Computed values

HSE06 ΔSCF on r2SCAN geometries gives a Ga atom (neighbours O at 1.82, 1.85, 1.86 and 1.86 Å; nearest metal Zn at 2.93 Å) in amorphous Ga-Zn oxide (Ga:Zn = 2:1) (defect-free, quenched sample 1) (remark: not checked against measurements; a learned potential made the glass) a core-electron binding energy shift ΔCEBE of Ga 2p from the Ga mean in the defect-free film of -0.50 eV.